Calculations on HgIn2Se4 (mercury indium selenide) [I-42m] with r²SCAN+rVV10 yield an enthalpy of formation of -0.58 eV atom⁻¹. With DFT (r2SCAN), we obtain for PrNiIn4 [Cmcm] an enthalpy of formation of -0.47 eV atom⁻¹. With PBE0, we obtain for NaScTi2O6 [P312] an enthalpy of formation of -3.09 eV atom⁻¹. Calculations on Cu3Co2AlO6 [C2/m] with r²SCAN+U yield an enthalpy of formation of -1.50 eV atom⁻¹. Calculations on Th2Si [I4/m] with DFT (r2SCAN) yield an enthalpy of formation of -0.56 eV atom⁻¹. With DFT (r2SCAN), we obtain for Ru2Ir2BeSi2 [Pnma] an enthalpy of formation of -0.58 eV atom⁻¹. With r²SCAN+rVV10, we obtain for Ta2Nb4GaAl3 [Amm2] an enthalpy of formation of -0.37 eV atom⁻¹. Calculations on Sc2O2Te [C2/c] with DFT (r2SCAN) yield an enthalpy of formation of -3.04 eV atom⁻¹.